optB88-vdW run on As2SSe2 [#12], substitutional silicon impurity at the arsenic site (SiAs) (6-fold site), 1/12 substitution (remark: doubtful: it includes the strain energy of another functional's geometry) finished: substitutional energy = -0.33 eV
SG4 run on magnesium tetraphosphide (MgP4) [#2], substitutional tellurium impurity at the phosphorus site (TeP) (4-fold site), 1/24 substitution finished: substitutional energy = 0.97 eV
GGA-PBEsol run on RuSc2Zn4 [#129], substitutional cadmium impurity at the zinc site (CdZn), 1/16 substitution finished: substitutional energy = 0.49 eV
r2SCAN+rVV10 run on Mo2Se8TaTi [#25], substitutional antimony impurity at the molybdenum site (SbMo) (site 2 of 2), 1/8 substitution finished: substitutional energy = 2.78 eV
PET-OMat-S (machine-learned potential) run on Te6Zr5 [#164], substitutional iron impurity at the zirconium site (FeZr) (site 1 of 4), 1/15 substitution finished: substitutional energy = 2.99 eV
SevenNet-l3i5 (machine-learned potential) run on AuGeNa [#44], substitutional palladium impurity at the gold site (PdAu), 1/8 substitution finished: substitutional energy = -0.09 eV
PET-OMAD-S (machine-learned potential) run on Y5Sc4In4 [P-1], Ti substituting for Sc, 1 in 8 finished: substitutional energy = 0.52 eV
r²SCAN run on copper selenophosphate (Cu3PSe4) [#121], substitutional silicon impurity at the phosphorus site (SiP), 1/4 substitution finished: substitutional energy = -1.33 eV
vdW-DF2 run on zinc aluminum telluride (ZnAl2Te4) [#111], substitutional gallium impurity at the aluminum site (GaAl), 1/8 substitution finished: substitutional energy = 0.67 eV
optPBE-vdW run on Ga7N2P3As2 [P1], C substituting for N (site 2 of 2), 1 in 4 (remark: doubtful) finished: substitutional energy = 1.64 eV
rVV10 run on beryllium telluride (BeTe) [#166], substitutional arsenic impurity at the tellurium site (AsTe), 1/26 substitution (remark: doubtful) finished: substitutional energy = 0.79 eV
HSE run on C3A (Ca3Al2O6) [#139], substitutional selenium impurity at the oxygen site (SeO) (next to 1 Al), 1/30 substitution (remark: doubtful: it includes the strain energy of another functional's geometry) finished: substitutional energy = 4.24 eV
r²SCAN run on Ni3Ti4 [#148], substitutional manganese impurity at the titanium site (MnTi) (site 1 of 3), 1/16 substitution finished: substitutional energy = -0.94 eV
AM05 run on rock-salt GaN [Fm-3m], Ir substituting for Ga, 1 in 27 (remark: doubtful: it includes the strain energy of another functional's geometry) finished: substitutional energy = 2.36 eV
GGA-PBEsol run on AsGa2P [#6], substitutional sulfur impurity at the phosphorus site (SP) (site 1 of 4), 1/8 substitution (remark: doubtful) finished: substitutional energy = 0.36 eV
GGA-PBEsol run on BCo2SiZr [#107], substitutional aluminum impurity at the boron site (AlB), 1/5 substitution finished: substitutional energy = 1.27 eV